DFT results

LaIrPt (Imma) by r²SCAN -> interband ε2 (0.5 eV) 45, interband ε2 (0.75 eV) 31, interband ε2 (1 eV) 31, interband ε2 (1.25 eV) 38, interband ε2 (1.5 eV) 48, interband ε2 (2 eV) 27